DFT results

We ran HSE on the magnesium–vacancy complex (Mg_In–Va_O) in bixbyite diindium trioxide (charge +2, spin 1/2, on the In site with 6 O at a mean 2.19 Å, about C1 symmetry, nucleus: In with 5 O at 2.10 to 2.21 Å, 2.61 Å from the atom with the most spin) (remark: the isotropic part lacks core polarization) and found that its smallest-magnitude principal value of the ¹¹⁵In hyperfine tensor is -152 MHz, its ¹¹⁵In A-tensor principal component (middle in magnitude) is -155 MHz and its largest-magnitude principal value of the ¹¹⁵In hyperfine tensor is -156 MHz.

When the zinc–zinc complex (Zn_Ga–Zn_Ga) in indium gallium zinc oxide [P2/m] (Ga and Zn ordered in rows, charge +1, spin 3/2, about Cs symmetry, nucleus: In with 6 O at 2.15 to 2.23 Å, 6.59 Å from the atom with the most spin) is calculated with HSE (remark: the isotropic part lacks core polarization), the smallest-magnitude principal value of the ¹¹⁵In hyperfine tensor is -15.3 MHz, the ¹¹⁵In A-tensor principal component (middle in magnitude) is -15.8 MHz and the largest-magnitude principal value of the ¹¹⁵In hyperfine tensor is -16.1 MHz.